Simulation summary

crystal; system; theory; remark; result
rutile germanium oxide; Sb-vacancy pair (Sb_Ge–V_Ge), charge -3, atom: O with 2 Ge at 1.75 to 1.76 Å, 2.0 Å from the defect; r2SCAN ΔSCF; such values missed their lab check; "O 1s XPS chemical shift relative to the defect-free host -2.64 eV; initial-state O 1s binding-energy shift with respect to the pristine crystal -2.84 eV; final-state contribution to the O 1s core-level shift relative to the perfect crystal 0.20 eV"
Al2O3 on Si(001); "O atom (bonded to 2 Al at 1.72 to 1.76 Å with an angle of 139°; 3.2 Å from the defect's centre; 1.9 Å into the amorphous Al2O3 from the interface) at a Si dangling bond (backed by three Si) with P in place of the Si (charge 0; 0.7 Å into the Si from the interface) in a stack"; r2SCAN ΔSCF on HSE06 geometries; "atoms' shifts narrowly missed their lab check; one small model of the interface"; O 1s core-electron binding energy shift (ΔCEBE), zeroed at the interior average of the amorphous Al2O3 film without the defect -2.20 eV
W(110)/a-Al2O3/W(110) stack with 6.2 extra O atoms per nm²; "O atom (bonded to 3 Al at 1.78 to 1.92 Å; 2.5 Å from the defect's centre; 3.7 Å into the amorphous Al2O3 from the electrode's outer plane) at an O vacancy (1.4 Å outside the electrode's outer plane) in a stack"; PBEsol ΔSCF on r2SCAN geometries; "atoms' shifts narrowly missed their lab check; one small model of the interface; the stack has a lower, rebuilt form; the shift's zero is unsure by a few tenths of an eV"; "O 1s core-level shift relative to the mean binding energy 3 to 5.5 Å from the metal in defect-free amorphous Al2O3 -0.05 eV; initial-state binding-energy shift ΔE_init of O 1s w.r.t. the site average in pristine a-Al2O3 at a distance of 3 to 5.5 Å from the metal 0.23 eV; O 1s final-state shift relative to the mean line of defect-free amorphous Al2O3 between 3 and 5.5 Å from the metal -0.28 eV"
clean Rh(111); O atom (bonded to N) of intact adsorbed Co(CO)3(NO), surface coverage 1.01 nm⁻²; PBEsol ΔSCF on r2SCAN+rVV10 geometries; "not checked against measurements; at best metastable, as a reacted form is lower; a charge-transfer final state, so the main line may lie higher"; BE(O 1s) + Φ(adsorbate-free surface) − BE(O 1s, O bonded to N in Co(CO)3(NO) gas) -2.27 eV
silanol-terminated SiO2 (α-cristobalite, (101) face) with 4.9 single ≡Si–OH sites per nm²; "O atom (in C3H7O2V; bonded to C and V; accepting an H bond from O) of the adsorbed product of the step O-VO(OiPr)2* + H → O-VO(OiPr)* + iPrOH (earlier: VO(OiPr)3 binds at O-H and loses OiPr as iPrOH), surface coverage 0.61 nm⁻²"; r2SCAN ΔSCF on r2SCAN+rVV10 geometries; "not checked against measurements; the product may have lower forms"; "core-level O 1s binding-energy shift (relative to O bonded to C and V in gaseous VO(OiPr)3) -0.35 eV; initial-state part of the O 1s shift (relative to O bonded to C and V in gaseous VO(OiPr)3) -0.01 eV; final-state (screening) part of the O 1s shift (relative to O bonded to C and V in gaseous VO(OiPr)3) -0.34 eV"
bare Cu2O(111); "O atom (bonded to C, and to Cu of the surface; accepting an H bond from O) of intact adsorbed acetylacetone (enol), coverage 0.81 per nm²"; r2SCAN ΔSCF on r2SCAN+rVV10 geometries; "not checked against measurements; another termination may be more stable; the surface is metastable, as it has a lower form; includes a rearrangement of the slab; less sure, as electrons probably drifted into a level that the hole pulls down"; "O 1s core-electron binding energy (CEBE) shift referenced to O attached to C in an isolated Hacac molecule 0.29 eV; O 1s final-state (relaxation) shift relative to O bonded to C in gas-phase acacH -1.83 eV"
surface-hydroxylated bixbyite-structured Y2O3(111) bearing 3.1 bridge-bonded OH per nm²; "O atom (in ClMoO2; bonded to Mo) of reacted MoO2Cl2 (split into ClMoO2 (on O and Y) and Cl (on Y)), surface coverage 0.52 nm⁻²"; r2SCAN ΔSCF on r2SCAN+rVV10 geometries; "not checked against measurements; other products may be lower"; "O 1s XPS chemical shift referenced to the O atom bonded to Mo in the free MoO2Cl2 molecule -3.71 eV; O 1s CLS in the initial-state approximation, relative to O bonded to Mo in isolated MoO2Cl2 molecules -2.25 eV; final-state component ΔE_final of the O 1s shift from O bonded to Mo in MoO2Cl2 gas -1.46 eV"
non-crystalline In–Ga–Zn oxide with [In]:[Ga]:[Zn] = 2:1:2; O atom (neighbours Zn at 1.92 Å (which has 4 O), Zn at 2.00 Å (4 O), In at 2.05 Å (6 O)), defect-free, melt-quenched sample 7; LAK ΔSCF on r2SCAN geometries; "not checked against measurements; a learned potential made the glass"; O 1s core-level binding energy shift relative to the O average in the defect-free film -0.65 eV